DFT results

rev-vdW-DF2 gives Sb substituting for Te (next to 3 Mo) in TiMoTe4 (space group P-6m2) (1 in 16) a mean density of states in a window of roughly ±0.4 eV centred on EF of 0.567 states/eV per atom.
PBEsol gives a neutral C vacancy in Si5C (space group I-4m2) (30-atom cell) a mean density of states in a window of roughly ±0.4 eV centred on EF of 0.151 states/eV per atom.